Simulation summary

Mg3LiAu2 (space group P-3m1, no. 164) / PBEsol / E_form -0.53 eV atom⁻¹
Ti2N2O (space group Cmc21) / AM05 / E_form -1.98 eV atom⁻¹
ScSbTe3 (space group P2/m, no. 10) / LDA / E_form -0.65 eV atom⁻¹
HfPtSi (space group Pnma, no. 62) / LDA (remark: doubtful: it includes the strain energy of another functional's geometry) / E_form -1.17 eV atom⁻¹
BaCa2S3 (space group P-3m1, no. 164) / PBEsol / E_form -2.14 eV atom⁻¹
HfNbN2 (space group P-3m1, no. 164) / LDA / E_form -1.85 eV atom⁻¹
TaMoSe4 (space group Cm, no. 8), isolated sheet, 1L / LDA / E_form -0.66 eV atom⁻¹
sphalerite ZnTe / PBE+D3(BJ) (remark: doubtful: it includes the strain energy of another functional's geometry) / E_form -0.37 eV atom⁻¹; vs lab value: formation enthalpy = -117.6 kJ/mol, or -0.6094 eV/atom
AlBP2 (space group Imm2, no. 44) / PBE+D3(BJ) / E_form -0.05 eV atom⁻¹
ordered AlTa0.5Nb0.5O4 (space group Cm, no. 8) / MACE-MPA-0 (machine-learned potential) / E_form -2.81 eV atom⁻¹
rock salt TiN (space group Fm-3m, no. 225) / AM05 (remark: doubtful: it includes the strain energy of another functional's geometry) / E_form -2.05 eV atom⁻¹; vs lab value: formation enthalpy = -80.5 kcal/mol (face-centred cubic)
HfZrO4 (space group Pc) / LDA (remark: doubtful: it includes the strain energy of another functional's geometry) / E_form -3.89 eV atom⁻¹
NaLaHfZrO6 (space group I-4, no. 82) / r2SCAN / E_form -3.55 eV atom⁻¹
ordered Hf0.5Zr0.25Ti0.25N (space group Pmmm, no. 47) / revTPSS (remark: doubtful: it includes the strain energy of another functional's geometry) / E_form -1.84 eV atom⁻¹
AgCdSb3 (space group I4mm, no. 107), isolated sheet, 1L / r2SCAN+SOC (remark: doubtful: it includes the strain energy of another functional's geometry) / E_form 0.22 eV atom⁻¹
Ba3Pd6P3SbAs2 (space group Cm, no. 8) / LAK (remark: doubtful: it includes the strain energy of another functional's geometry) / E_form -0.74 eV atom⁻¹
ordered Sn0.125Si0.1875Ge0.6875 (space group Pm, no. 6) / LDA / E_form 0.06 eV atom⁻¹
Ge6Te5S, isolated sheet / PW91 / E_form -0.06 eV atom⁻¹
Zn2CdHg3Te6 (space group Cm, no. 8) / MACE-MPA-0 (machine-learned potential) / E_form -0.33 eV atom⁻¹
Cu2GeSe4 (space group I-42m, no. 121) / PET-OMat-S (machine-learned potential) / E_form -0.17 eV atom⁻¹
InGa3Al2As4N2 (space group Cm) / LAK (remark: doubtful: it includes the strain energy of another functional's geometry) / E_form -0.39 eV atom⁻¹
TaAsBr (space group R3m, no. 160), isolated sheet, 1L / PET-MAD-S 1.6 (machine-learned potential) (remark: doubtful: it includes the strain energy of another functional's geometry) / E_form -0.48 eV atom⁻¹
MgPbCSe (space group R3m, no. 160) / PET-OMat-S (machine-learned potential) / E_form 0.55 eV atom⁻¹
ordered In0.5Ga0.5AlO3 (space group Cm, no. 8) / MACE-MPA-0 (machine-learned potential) (remark: doubtful: it relaxed to a cell whose proportions differ from the given one's by over 8%) / E_form -2.41 eV atom⁻¹
MgCuAg (space group Imma, no. 74) / PET-OMat-S (machine-learned potential) / E_form -0.09 eV atom⁻¹
LaAu2Sn (space group Fm-3m, no. 225) / MACE-MPA-0 (machine-learned potential) / E_form -0.73 eV atom⁻¹
K4SnI6 (space group Pbam, no. 55) / PBEsol / E_form -1.35 eV atom⁻¹
CeHfN2 (space group P4/mmm, no. 123) / PBE (remark: doubtful: it includes the strain energy of another functional's geometry) / E_form -1.43 eV atom⁻¹
TiGe2O6 (space group C2, no. 5) / PBE / E_form -2.05 eV atom⁻¹
ordered PbHf0.5Zr0.5S3 (space group Pmc2_1, no. 26) / PET-OMAD-S+D3(BJ) (machine-learned potential) / E_form -1.29 eV atom⁻¹
HfSnGeSi3N8 (space group Pm, no. 6) / vdW-DF (remark: doubtful: it includes the strain energy of another functional's geometry) / E_form -0.64 eV atom⁻¹
Zn2Sn3O8 (space group P63mc) / LAK (remark: doubtful: it includes the strain energy of another functional's geometry) / E_form -1.87 eV atom⁻¹